Simulation summary

Zr3Si [P4_2/n, no. 86] / r²SCAN / Wulff shape elongation 1 / flatness of the Wulff construction 1.03 / relative area of the most exposed facet family in the Wulff construction 24 % / mean specific surface energy of the Wulff polyhedron 1.91 J m⁻² / formation energy of a 5 nm nanoparticle -0.292 eV/atom / ECS sphericity 0.97